First-principles data

D03-ordered Fe₃Al
functional: HSE06 hybrid DFT
near-Fermi-level density of states (DOS, window half-width ≈ 0.2 eV): 0.531 states/eV per atom
degree of spin polarisation around EF: -57.17 %
max. atomic spin moment ms: 3.115 μB
experiment: ordered moment = 2.2 μB (for Fe, Fe_I site with eight Fe neighbours, ordered compound)

Pd2B [Pnnm]
functional: HSEsol
near-Fermi-level density of states (DOS, window half-width ≈ 0.2 eV): 0.202 states/eV per atom